DFT results

We ran GGA-PBE on a two-dimensional crystal of Br1 Ge1 I1 (biaxially strained in plane by +1.5%) and found that its strain-induced change in total energy is 2.153 meV/atom and its mean in-plane stress (σxx + σyy)/2 (negative in compression) is 0.432 N/m.

When HgZnSe2 [P3m1] (+4.5% shear strain between [11-20] and [1-100]) is calculated with Stillinger-Weber (force field), the strain-induced change in total energy is 4.210 meV/atom and the τ is 1.157 GPa.

When Nb3Ru2Al7 [Fmmm] (-1% biaxial strain in the (100) plane) is calculated with MACE-MPA-0 (machine-learned potential), the strain-induced change in total energy is 2.663 meV/atom and the mean in-plane stress σ∥ (positive = tensile) is -2.634 GPa.

When Mo1 S4 Ta1 [#12] (uniaxial [010] strain of +3%) is calculated with PBE+D3(BJ), the strain-induced change in total energy is 8.847 meV/atom and the uniaxial tensile stress (negative in compression) is 5.279 GPa.

When Co3 Fe13 [#123] ((001) biaxial strain, ε = +1.5%) is calculated with SevenNet-0 (machine-learned potential), the strain-induced change in total energy is 1.907 meV/atom and the mean in-plane stress σ∥ (positive = tensile) is 1.954 GPa.

We ran EAM (force field) on Ag1 Al2 Cu4 Ni1 [#160] (uniaxial [11-20] strain of -0.8%) and found that its strain-induced change in total energy is -1.879 meV/atom and its uniaxial tensile stress (negative in compression) is 4.532 GPa.

We ran r²SCAN on Hf1 O2 [#137] (uniaxial strain ∥ [100]: +1.6%, transverse dimensions constant) and found that its strain-induced change in total energy is 3.384 meV/atom and its uniaxial tensile stress (negative in compression) is 6.016 GPa.

When Si5 Sn7 [#156] ((0001) biaxial strain, ε = -3%) is calculated with PET-OMAD-S (machine-learned potential), the strain-induced change in total energy is 16.03 meV/atom and the mean in-plane stress σ∥ (positive = tensile) is -3.102 GPa.